Calculated properties

Task: estimate the r2SCAN meta-GGA result for ordered Si0.5Ge0.5 in P-6m2, #187 (+1% biaxial strain in the (0001) plane).
Answer: strain perpendicular to the (0001) plane -0.244 %

Q: What does DFT (PBEsol) give for the yttrium copper oxide YCuO2 in C2/m, #12?
A: The static k value is 11.1.

Q: What does DFT (PBEsol) give for the rubidium thallium oxide RbTlO2 in R3m, #160 (remark: doubtful)?
A: The directionally averaged hole effective mass (harmonic mean) is 1.755 m0.

Q: What does AM05 give for intermetallic PdCuGa2 in P4/mmm, #123?
A: The mean atomic volume is 13.8 Å^3/atom.

Task: estimate the r2SCAN meta-GGA result for HLaS in P-6m2, #187.
Answer: formation energy from the elements -1.82 eV/atom

Q: What does DD-PBE0 give for the barium calcium zinc telluride BaCaZnTe3 in Cmcm, #63?
A: The calculated Eg is 2.25 eV.

Q: What does DFT (PBEsol) give for BrCl2Cs in P6_3/mmc, #194?
A: The calculated lowest direct bandgap is 2.575 eV.

Q: What does PET-OMAD-S (machine-learned potential) give for Br4Cl2PtTl2 in I4/mmm, #139?
A: The mean atomic volume is 27.6 Å^3/atom.

Task: estimate the DFT (PBEsol) result for OTe3Zn4 in P-43m, #215 (-1.5% biaxial strain in the (001) plane).
Answer: lowest optical phonon frequency at Γ (imaginary shown as negative) 56.77 cm⁻¹

Q: What does r2SCAN meta-GGA give for the rubidium yttrium sulfide RbYS2 in P-3m1, #164 (on the lattice of RbScS2)?
A: The calculated lowest direct bandgap is 2.911 eV.

Q: What does r2SCAN meta-GGA give for intermetallic MgY2Al7 in P-4m2, #115?
A: The formation energy from the elements is -0.27 eV/atom.

Task: estimate the r2SCAN+SOC result for intermetallic MoPt2 in Immm, #71.
Answer: calculated Eg 0.00 eV

Q: What does HISS give for the iridium cobalt silicide IrCoSi2 in Pmn2_1, #31?
A: The electronic density of states near the Fermi level (within about 0.2 eV) is 0.046 states/eV per atom.

Task: estimate the MACE-MPA-0 (machine-learned potential) result for ScCoFeGe2 in I-4m2 (-2.25% biaxial strain in the (001) plane) (remark: without LO-TO splitting).
Answer: highest-frequency Γ mode without LO–TO splitting 264 cm⁻¹

Task: estimate the r2SCANh result for K2AlInO4 in P2/m (on the lattice of K2ScInO4).
Answer: calculated lowest direct bandgap 3.864 eV

Q: What does DFT (PBEsol) give for the gallium scandium oxide Ga3ScO6 in R-3, #148?
A: The C13 is 149.0 GPa, the C33 is 218.7 GPa, the C44 is 82.22 GPa, the Poisson's ratio (Voigt–Reuss–Hill average) is 0.369, the longitudinal wave speed cL in a polycrystal is 6.811 km s⁻¹ and the polycrystalline shear wave velocity is 3.102 km s⁻¹.